First-principles data

bare Ir(111), surface Ir atom (bonded to 9 Ir, and to C of the adsorbate; 0.2 Å above the adsorbate-free surface's top heavy atom; one of 2 alike) beside intact adsorbed benzotriazole, coverage 0.98 per nm² | r2SCAN+rVV10 | d_min(Ir–Ir): 2.69 Å | upper end of the Ir–Ir bond-length range: 2.79 Å | surface–adsorbate Ir–C bond length: 2.22 Å